[PET-OMAD-S (machine-learned potential)] InZnMg [C2/m]: volume = 20 Å³/atom